DFT results

formula & system & functional & remark & smallest r(Cl–Ta) to a substrate atom [Å] & Cl-Ta bond length to surface (max) [Å] & Δz above the uppermost heavy atom of the adsorbate-free surface [Å] \\
\hline
bare θ-TaN(0001), ending in Ta & Cl atom (bonded to 3 Ta of the surface; one of 3 alike) of reacted MoCl5 (split into Cl2Mo (on Ta) and 3 × Cl (on Ta)), 1.12 nm⁻² coverage & r2SCAN+rVV10 & the surface is metastable, as it has a lower form; other products may be lower & 2.46 & 2.56 & 1.8 \\